First-principles data

ωB97M-V//ωB97X-D3(BJ) run on gaseous Zr(CH2tBu)Cl2, name: dichloro(neopentyl)zirconium (remark: not checked against measurements) finished: adiabatic ionization energy (the cation is rearranged) = 6.28 eV
rev-vdW-DF2 run on H transfer from H2O2* to Me-amd* to form HMe-amd* and OOH* on Ni(111), HMe-amd: N,N'-dimethylacetamidine, Me-amd: N,N'-dimethylacetamidinate (remark: a reactant or product has no intact minimum) finished: O-H distance in the transition state (breaking bond) = 1.28 Å, N-H distance in the transition state (forming bond) = 1.22 Å, magnitude of the transition state's imaginary frequency (rigid slab) = 579 cm-1, net Bader charge on the adsorbate in the transition state = -0.49 e, zero-point correction to the forward barrier = -0.09 eV
r²SCAN on r²SCAN+rVV10 geometries run on Ru(0001), with a quarter layer of O in hcp hollows (2×2), C atom (bonded to H, O and 2 C) of intact adsorbed AlMe2(OiPr), coverage 0.99 per nm² finished: Bader charge of C (ground state) = 0.42 e, Bader charge of C (with the core hole, counting its charge) = -0.62 e, adsorbate's gain of Bader electrons with the core hole (which overstates the charge transfer) = 0.36
rev-vdW-DF2//r²SCAN+rVV10 run on bare (110) surface of rutile TiO2, reaction Ti(CH3COO)* + CH3COOH(g) → Ti(CH3COO)2* + H* (on O) at a top Ti atom (originally bonded to 5 O), 1.15 nm² surface cell (remark: not checked against measurements; a state may be metastable; sensitive to the slab's thickness) finished: reaction energy of the ligand's uptake = -0.66 eV
r²SCAN+rVV10//rev-vdW-DF2 run on Ta(NH)Br4(ads) → Ta(NH)Br3(ads) + Br(ads) on ε-TaN(10-11) (N termination) (remark: this method puts whole depositions too far uphill) finished: reaction energy (each species adsorbed separately) = -1.13 eV
r²SCAN+rVV10 run on BSG oxide with a 4:15 B-to-Si atomic ratio (simulation cell Si30B8O72), reaction B-O + NH3 → B-NH2 + H-O of one molecule with one B-O bond, for one 1.36 Å bond taken as typical, with O (linking 1 B and 1 Si at 125°) displaced from the attacked B (3-fold coordinated by O) (remark: this method missed its lab check on reaction energies; the glass is a bond-switching model) finished: reaction energy (from the free gas and the empty glass, negative if favourable) = 0.11 eV
rev-vdW-DF2//r²SCAN+rVV10 run on Si0.5Ge0.5(100) 2×1 with a single Cl bonded to each dimer atom, etch step (*Ge)(*Si)SiCl2 + HCl(g) → (*Si)SiCl3 + *GeH (HCl breaking the Si-Ge back bond; once the site has reacted with 1 HCl), 1.22 nm² surface cell (remark: r2SCAN+rVV10 missed its lab check on barriers; includes the strain of a crowded layer; one random arrangement of the alloy) finished: activation barrier (from the adsorbed state) = 1.48 eV, transition-state energy (relative to the separated reactants) = 1.33 eV, overall barrier (largest rise from any state to a later one) = 1.48 eV
HSE06 ΔSCF on r²SCAN geometries run on sinoite (N2OSi2), hydrogen interstitial defect neighboring a nitrogen monovacancy (H_i–V_N), charge -2, atom: O with 2 Si at 1.59 to 1.78 Å, 2.4 Å from the defect (remark: such values missed their lab check) finished: core-level O 1s binding-energy shift (relative to the perfect crystal) = -2.79 eV
LAK on r²SCAN geometries run on amorphous indium gallium zinc oxide with an atomic ratio of In:Ga:Zn = 5:1:3, In atom (bonded to 5 O and 1 H; to 5 O without the defect; 1.89 Å from the defect) at an O vacancy holding two H (charge 0; as two H on metals; the missing O was bonded to 3 In and 1 Zn; nearest metals In at 2.0 Å, In at 2.5 Å, Zn at 2.5 Å, In at 2.7 Å and In at 2.8 Å) (remark: such values missed their lab check, which had only other elements; a learned potential made the glass; includes a lasting rearrangement of the glass) finished: quadrupole coupling C_Q of ¹¹⁵In = 190 MHz
rev-vdW-DF2 run on the reaction Al(C2H5)* + H* → Al* + C2H6* on Al-terminated Al3Ti(110) (remark: this method missed its lab check) finished: activation barrier from the separately adsorbed reactants = 1.70 eV
HSE06 on r²SCAN geometries run on amorphous indium gallium zinc oxide with an atomic ratio of In:Ga:Zn = 1:3:6, O atom (neighbours Zn at 1.98 Å (which has 4 O), Zn at 1.99 Å (4 O), Zn at 2.03 Å (5 O), In at 2.08 Å (4 O); 1.53 Å from the defect) at an O vacancy (charge +1; the missing O was bonded to 1 In, 1 Ga and 2 Zn; nearest metals Ga at 1.8 Å, In at 2.0 Å, Zn at 2.1 Å, Zn at 2.1 Å and Zn at 3.5 Å) (remark: not checked against measurements; a learned potential made the glass; this form is never the stable one in HSE06) finished: isotropic ¹⁷O hyperfine coupling = -82.0 MHz, principal ¹⁷O hyperfine value (smallest in size) = -70.0 MHz, principal ¹⁷O hyperfine value (middle in size) = -71.0 MHz, principal ¹⁷O hyperfine value (largest in size) = -103 MHz
ωB97M-V with measured sublimation enthalpies and rev-vdW-DF2's formation energy of the solid run on reaction 3 Rh(C2H4)2Cp(g) + 4 SiH3CH3(g) → Rh3Si4(s) + 3 CpH(g) + 8 C2H4(g) + 13/2 H2(g) (remark: this method missed its lab check) finished: reaction enthalpy at 298 K = -2.64 eV
r²SCAN run on amorphous In-Ga-Zn oxide (In:Ga:Zn = 1:4:1), O atom (bonded to 3 Ga; 2.61 Å from the defect) at interstitial H (charge -1; as H on metal; nearest metals Ga at 1.6 Å, Ga at 2.5 Å, In at 2.7 Å, Ga at 2.9 Å and Ga at 3.4 Å) (remark: not checked against measurements; a learned potential made the glass; usually not the lowest form at this charge; without the cell's charged background, about 0.2 eV higher per unit of positive charge; with the core hole its sign may differ) finished: initial-state O 1s binding-energy shift (relative to its element's mean in the defect-free film) = -0.57 eV, initial-state O 1s binding-energy shift (relative to the same atom without the defect) = -0.04 eV
optB88-vdW//rev-vdW-DF2 run on RhCl3 adsorbed at the Si-terminated (011) face of MnP-structured RhSi, with axes b < a < c (remark: the same calculation in rev-vdW-DF2 missed its lab check; some starts fell apart, so it may be short-lived) finished: adsorption energy (negative if bound) = -4.83 eV, formation energy (against Rh(s), HCl(g) and H2(g)) = -2.39 eV
LAK with a full core hole on r²SCAN geometries run on amorphous InGaZnO4 of low density (5.53 g/cm³), O atom (neighbours Ga at 1.84 Å (which has 3 O), Zn at 1.95 Å (4 O), In at 2.16 Å (6 O); 3.06 Å from the defect) at an O vacancy (charge 0; the missing O was bonded to 1 In, 2 Ga and 1 Zn; nearest metals Ga at 1.7 Å, Zn at 1.8 Å, In at 2.4 Å, Ga at 2.5 Å and Ga at 3.4 Å), 1 eV broadening, energy scale calibrated to ZnO's measured peak (remark: such values missed their lab check; a learned potential made the glass) finished: onset of the O K-edge absorption (where the cross-section reaches 0.25 Mb) = 531.23 eV, centroid of the O K-edge absorption (over 528 to 548 eV) = 538.89 eV, peak energy of the O K-edge absorption (1st of 3 peaks) = 532.6 eV, peak energy of the O K-edge absorption (2nd of 3 peaks) = 537.1 eV, peak energy of the O K-edge absorption (3rd of 3 peaks) = 542.1 eV
a collision-limit estimate on ωB97M(2)//PBE0-D3(BJ) run on gas-phase reaction PH3 → PH2 + H (remark: not checked against measurements) finished: log10 of an upper bound on the high-pressure rate constant in s⁻¹ (200 °C) = -21.4, log10 of an upper bound on the high-pressure rate constant in s⁻¹ (300 °C) = -14.7, log10 of an upper bound on the high-pressure rate constant in s⁻¹ (400 °C) = -10.0
LC-ωPBE-D3(BJ)/SMD//B3LYP-D4 with no outer waters and a literature proton hydration energy run on CrO3(OH)- + Cl- + H+ = CrO3Cl- + H2O (aqueous) (remark: not checked against measurements, and ωB97M-V/SMD's mean absolute error on binding constants is 8.1 log units) finished: log10 of the equilibrium constant at 25 °C = 10.1
PBEsol on r²SCAN geometries run on NZr in Fm-3m, silicon diffusion by exchange with a vacancy, substitutional on the Zr site, paired with V_Zr (remark: the same calculation in r2SCAN missed its lab check) finished: activation energy of diffusion at a fixed vacancy concentration = 3.81 eV
HSE06 on r²SCAN geometries run on amorphous indium gallium zinc oxide with an atomic ratio of In:Ga:Zn = 1:3:2, O atom (bonded to 1 In, 1 Ga and 1 Zn; 3.14 Å from the defect) at interstitial H (charge +1; as a hydroxyl; nearest metals Ga at 2.4 Å, In at 2.7 Å, In at 2.7 Å, Ga at 3.0 Å and Zn at 3.3 Å) (remark: such values missed their lab check; a learned potential made the glass) finished: quadrupole coupling C_Q of ¹⁷O = 6.31 MHz
r²SCAN-D4//PBE0-D3(BJ) run on gas-phase reaction SeCl(SH) → SeCl + SH (remark: not checked against measurements) finished: bond dissociation enthalpy at 298 K = 239.4 kJ/mol
RPBE on r²SCAN geometries run on Os in P6_3/mmc, tungsten diffusion by exchange with a vacancy, substitutional on the Os site, paired with V_Os (remark: the same calculation in r2SCAN missed its lab check on differences between solutes) finished: activation energy of diffusion with equilibrium vacancies = 6.07 eV, activation energy of diffusion at a fixed vacancy concentration = 3.00 eV
r²SCAN run on ZB InP, silicon on the indium site neighboring a phosphorus antisite on the indium site (SiIn–PIn), charge +1, Cs symmetry, local vibrational mode: the 4th highest of 10 found about its light atoms (remark: the defect has a further local mode, which wasn't calculated; further local modes may be missing) finished: share of the mode's kinetic energy (on the defect's P) = 0.42, share of the mode's kinetic energy (on a P 2.27 Å from the defect's P) = 0.35, share of the mode's kinetic energy (on a P 2.29 Å from the defect's P, the higher in share of 2 such) = 0.09, share of the mode's kinetic energy (on a P 2.29 Å from the defect's P, the lower in share of 2 such) = 0.07, angle of the motion from a ⟨111⟩ direction (for the defect's P) = 15 degrees
r²SCAN+rVV10 run on Re single atom on pristine GaS monolayer, free-standing (remark: this method missed its lab check; may not be converged; the highest hop lies on one face, not in the crossing) finished: energy relative to bulk Re (at the transition state for passing through) = 7.68 eV
r²SCAN+rVV10 run on layered hexagonal Al0.67Sc0.33N (layers constrained to be planar) co-doped with 4.17% Mg on the cation sublattice and 4.17% O on the anion sublattice, zero external stress, random alloy modelled by one Al30Sc16Mg2N46O2 SQS finished: effective coordination number of Al = 4.5, mean bond length of Al = 1.972 Å, effective coordination number of Sc = 4.8, mean bond length of Sc = 2.107 Å, effective coordination number of Mg = 4.8, mean bond length of Mg = 2.098 Å
r²SCAN+rVV10 run on short-circuited Pt(001)/PbTiO3(001)/Pt(001) capacitor with a tetragonal P4mm film, 17 cation planes thick, ending in TiO2, fcc Pt strained to fit the film, abrupt single-domain model, with Zr in place of all the outermost cations at its top interface, polarized away from the top interface, planes counted from the interface that the polarization points away from (remark: not checked against measurements) finished: density of states at the Fermi level in cation plane 1 = 0.025 per eV per cation, density of states at the Fermi level in cation plane 2 = 0.0041 per eV per cation, density of states at the Fermi level in cation plane 3 = 0.0015 per eV per cation, density of states at the Fermi level in cation plane 4 = 7.9e-05 per eV per cation, density of states at the Fermi level in cation plane 5 = 2.1e-05 per eV per cation, density of states at the Fermi level in cation plane 6 = 2.4e-06 per eV per cation
PBEsol on HSE06 geometries run on nitrided GeO2/Ge(001), mean line of the regular O atoms inside the amorphous GeO2 in a stack (remark: one small model of the interface) finished: standard deviation over atoms of the initial-state O 1s shift = 0.16 eV
unimolecular rate theory on ωB97M-V//PBE0-D3(BJ) run on gaseous Ru(hfac)2(CO)2, 10 Pa in 100 Pa of N2, hfac: hexafluoroacetylacetonate (remark: this method missed its lab check on main-group rates) finished: log10 of an upper bound on the total one-step unimolecular decomposition rate in s⁻¹ (100 °C) = -5.0, log10 of an upper bound on the total one-step unimolecular decomposition rate in s⁻¹ (200 °C) = -0.1, log10 of an upper bound on the total one-step unimolecular decomposition rate in s⁻¹ (300 °C) = 3.0, log10 of an upper bound on the total one-step unimolecular decomposition rate in s⁻¹ (400 °C) = 5.2, temperature at which an upper bound on the total one-step unimolecular decomposition rate reaches 0.01 s⁻¹ = 155 °C
RPBE ΔSCF on r²SCAN+rVV10 geometries run on bare W(110) surface, F atom (bonded to 3 W of the surface; one of 2 alike) of reacted NF3 (split into N (on W) and 3 × F (on W)), adsorption density 0.88 nm⁻² (remark: its lab check passed, but had no case like this; other products may be lower) finished: core-level F 1s binding energy (from the Fermi level, calibrated to one measured line) = 684.98 eV
r²SCAN + T-matrix and Boltzmann transport run on wurtzite AlN in P6_3mc, hydrogen on the nitrogen site (HN), uncharged, H shifted off its lattice site, akin to an interstitial next to a vacancy, mean over directions (remark: this method missed its lab check) finished: lattice thermal conductivity at 300 K (1e17 defects/cm³) = 343 W/(m K), lattice thermal conductivity at 300 K (1e18 defects/cm³) = 335 W/(m K), lattice thermal conductivity at 300 K (1e19 defects/cm³) = 275 W/(m K), lattice thermal conductivity at 300 K (1e20 defects/cm³) = 135 W/(m K), lattice thermal conductivity at 300 K (1e21 defects/cm³) = 42.6 W/(m K)
B2GP-PLYP-D3(BJ)//ωB97X-D3(BJ) run on the gas-phase dissociative electron attachment e⁻ + Ir(CO)(N2) → Ir(CO)⁻ + N2 (remark: not checked against measurements; includes a large, rough spin-orbit shift) finished: thermochemical threshold energy at 0 K = -0.30 eV
transition-state theory on r²SCAN+rVV10 run on 4H-SiC(000-1) with single-bilayer steps and hydrogen passivation everywhere but the reaction site, reaction SiCl3CH3(g) → SiCl2CH3* + Cl* (dissociative adsorption) at two neighbouring atoms of a step's edge (bare Si and bare Si), 2.62 nm² surface cell (remark: this method missed its lab check on barriers; a barrierless path may exist; a higher saddle may lie on the way; a spin crossing wasn't calculated; a structure isn't fully relaxed) finished: log10 of the rate constant of crossing the barrier in s⁻¹ (from the adsorbed state, 1100 °C) = 10.9
HSE06 on r²SCAN geometries run on amorphous indium gallium zinc oxide with an atomic ratio of In:Ga:Zn = 1:2:1, O atom (neighbours Ga at 1.83 Å (which has 3 O), Zn at 1.99 Å (4 O), In at 2.12 Å (5 O); 2.9 Å from the defect) at an O vacancy holding one H (charge 0; as H on metal; the missing O was bonded to 1 In, 2 Ga and 1 Zn; nearest metals Ga at 1.7 Å, In at 1.8 Å, Ga at 2.1 Å, Zn at 2.6 Å and Zn at 3.6 Å) (remark: not checked against measurements; a learned potential made the glass; this form is never the stable one in HSE06) finished: isotropic ¹⁷O hyperfine coupling = -36.6 MHz, principal ¹⁷O hyperfine value (smallest in size) = -25.2 MHz, principal ¹⁷O hyperfine value (middle in size) = -25.8 MHz, principal ¹⁷O hyperfine value (largest in size) = -58.8 MHz